Calculated properties

Calculations on the (Ge_Si–V_Si) defect complex in beta-silicon nitride (-1 charge state, S = 1/2, symmetry close to C1) with HSE06 hybrid DFT yield a net spin on all the Ge atoms of 0.00 electrons, a net spin on all the N atoms of 0.98 electrons and a net spin on all the Si atoms of 0.02 electrons. With r2SCAN meta-GGA, we obtain for a freestanding 0.77-nm-thick (100)-oriented thin film of nickel monosilicide (NiSi) (space group Pnma) (slab of 12 atomic layers cleaved to leave Si 0.87 Å above the underlying Ni plane on each face, upper face carrying an ordered array of 5.4 F adatoms per nm²) (remark: not checked against measurements) an adsorption energy per F atom (against ½ F2, negative if bound, without zero-point energy) of -4.40 eV. Calculations on an O atom (bonded to 1 Ga and 2 Zn; 2.96 Å from the defect) at an O vacancy holding one H (charge -1; as H on metal; the missing O was bonded to 1 Ga and 2 Zn; nearest metals Ga at 1.8 Å, Zn at 2.0 Å, Zn at 2.6 Å, Zn at 3.2 Å and Zn at 3.7 Å) in a-In–Ga–Zn–O with cation ratio In:Ga:Zn = 1:1:2 with HSE06 on r2SCAN geometries (remark: such values missed their lab check; a learned potential made the glass; it may ionize in a larger cell; metals trap two of the electrons, and in HSE06 such forms are almost never as stable as charge +1; includes a lasting rearrangement of the glass) yield a quadrupole coupling C_Q of ¹⁷O of 4.96 MHz. Calculations on the reaction HfCp(NMe2)3 → C11H22HfN3* + H* (by C-H scission; HfCp(NMe2)3 = (cyclopentadienyl)tris(dimethylamido)hafnium) at a full inhibitor layer of pivalic acid (bound by tBuCOOH → C5H9O2* + ½ H2; 3.8 per nm²), less one molecule per cell, on bare Ru(0001) slab (1.57 nm² periodic slab model) with r2SCAN+rVV10 (remark: not checked against measurements; the inhibitors move aside, over an unknown barrier) yield a reaction energy (from the separated reactants to the adsorbed products) of -0.94 eV. Calculations on the reaction MoOCl4* + Si* → MoOCl3* + SiCl* on Si-terminated hexagonal MoSi2(10-11) with rev-vdW-DF2 (remark: this method puts whole depositions too far uphill) yield a reaction energy (each species adsorbed separately) of -0.64 eV. Calculations on H loss from cyclic CH2CH2CH2CH2CH2CH2* to cyclic CH2CH2CH2CH2CH2CH* and adsorbed H on Al-terminated RuAl(100) with RPBE//rev-vdW-DF2 (remark: not checked against measurements) yield a reaction energy (each species adsorbed separately) of 0.21 eV. With ωB97M-V//ωB97X-D3(BJ), we obtain for gaseous AlCl2(NHtBu) (name: (tert-butylamido)dichloroaluminium) a Al 3s share of the extra electron's orbital in the relaxed anion of 34 %, a Al 3p share of the extra electron's orbital in the relaxed anion of 32 %, a Cl 3p share of the extra electron's orbital in the relaxed anion of 15 %, a N 2p share of the extra electron's orbital in the relaxed anion of 5 %, a share of the extra electron's orbital in the relaxed anion that lies outside the free atoms' occupied shells of 9 % and a root-mean-square radius of the extra electron's orbital in the relaxed anion of 2.1 Å. Calculations on F on C's site next to N on C's site in 4H-SiC (space group P63mc) (4H polytype, charge 0, C1 symmetry, atom: the defect's N, with 3 Si as neighbours) with HSE06 at r2SCAN's lattice yield a single-atom (Einstein) wavenumber (stiffest axis, with all other atoms held) of 821 cm-1. Calculations on the 180° domain wall on (21-30) in wurtzite Ga0.935Sc0.065N (an IDB* with a kink every 2½ cells, whose step moves those kinks, one random arrangement of 216 sites) with HSE06 on r2SCAN+rVV10 geometries (remark: not checked against measurements) yield a wall energy of 307 mJ/m². Calculations on the gas-phase reaction W(CO)5(OH2) → W(CO)5 + H2O with PBE0-D3(BJ) (remark: this method missed its lab check) yield a bond dissociation enthalpy at 298 K of 85.1 kJ/mol and a reaction entropy at 298 K and 1 bar of 122 J/(mol K). Calculations on K_Ga in wurtzite gallium nitride (total magnetization (μB): 1 for q = +1, 2 for q = 0) with DD-r2SCAN (remark: the spin is unsure; may be a broken-symmetry spin state; such barriers missed their lab check, and real ones can be far lower) yield a Marcus capture barrier (hole capture at charge 0) of 0.06 eV. Calculations on W_Zr in HZO (HfZrO4) (space group P2_1) (chemically ordered alloy) with r2SCAN with HSE06 band edges (remark: such peaks were too low in GaN) yield an emission peak if radiative (hole capture at charge +1) of 2.16 eV. Calculations on an additional Mg atom in organosilicate glass (SiCOH) containing one CH3 group for every three Si (charge q = +2, average of all cells) with r2SCAN meta-GGA (remark: not checked against measurements; the glass is a bond-switching model) yield a barrier to migrate 10 Å from its lowest site of 1.76 eV. Calculations on H_i in cubic boron arsenide (space group F-43m) (lowest-energy configuration for each charge state) with r2SCAN meta-GGA (remark: not checked against measurements) yield a lowest principal value of the elastic dipole (positive if it expands the crystal) (charge +1, Fermi level at the valence band top) of 4.2 eV, a middle principal value of the elastic dipole (positive if it expands the crystal) (charge +1, Fermi level at the valence band top) of 4.3 eV and a highest principal value of the elastic dipole (positive if it expands the crystal) (charge +1, Fermi level at the valence band top) of 13.4 eV. With CCSD(T)//ωB97X-D3(BJ), we obtain for the reaction HfCl4(NH3)(g) + e⁻ → HfCl4(g) + NH3⁺(g) + 2e⁻ (remark: not checked against measurements) a thermochemical threshold energy at 0 K of 11.11 eV. With r2SCAN+rVV10, we obtain for (Mg, Hf) co-doped layered hexagonal AlN with 8.33% Mg and 8.33% Hf on the cation sites, layers held flat (0 GPa, Al40Mg4Hf4N48 quasirandom supercell, single configuration) a volume per cation site of 20.48 Å³ and a c/a ratio of 1.262.